Computed values

Calculations on K$_2$S (Pnma) with r2SCAN+rVV10 with independent particles and HSE06's gap yield an independent-particle electronic dielectric constant of 3.34, a V-number of 16.1, a variation of the optical absorption onset with polarisation of 0.19 eV and an α(589 nm) of 0.00 per μm.